{"compound": "orthorhombic cesium copper silver iodide Cs3CuAgI", "space_group": "Pmma", "system": "periodic 2/2 multilayer", "method": "r2SCAN meta-GGA", "mean distance from Ag to its nearest neighbour [Å]": 3.729}